Computed values

bare Cu(111) surface, ordered monolayer of the thiol C4H10S (R-SH → RS* + ½ H2, R = butyl), 3.64 molecules per nm², 1 per cell / BEEF-vdW on rev-vdW-DF2 geometries (remark: not checked against measurements; without the metal adatoms that real thiolates bind) / SAM formation energy per molecule vs the unfunctionalized surface and gas-phase precursor (negative if exothermic) -0.92 eV
bare W(110) surface, ordered monolayer of the phosphonic acid C12H27O3P (R-PO(OH)2 → RPO3H* + ½ H2, R = dodecyl), 3.54 molecules per nm², 1 per cell / r2SCAN+rVV10 on rev-vdW-DF2 geometries (remark: not checked against measurements) / SAM formation energy per molecule vs the unfunctionalized surface and gas-phase precursor (negative if exothermic) -3.78 eV / WF of the uncoated surface 5.02 eV